DFT results

crystal; symmetry; functional; result
MnV2O7; P6_3/m, no. 176; r2SCAN+U, quasi-harmonic to first order; "average linear thermal expansion coefficient at 300 K (r2SCAN+U) 4.4 10⁻⁶/K; mean linear thermal expansion coefficient from 300 to 1000 K calculated with r2SCAN+U 6.0 10⁻⁶/K; Grüneisen γ (r²SCAN+U, 300 K) 0.22"
Mn7O8; Fm-3m; r2SCAN+U, quasi-harmonic to first order; "average linear thermal expansion coefficient at 300 K (r2SCAN+U) 10.6 10⁻⁶/K; mean linear thermal expansion coefficient from 300 to 1000 K calculated with r2SCAN+U 11.8 10⁻⁶/K; Grüneisen γ (r²SCAN+U, 300 K) 1.52; isochoric thermal pressure coefficient γV at 300 K from r2SCAN with a Hubbard U correction 4.57 MPa/K"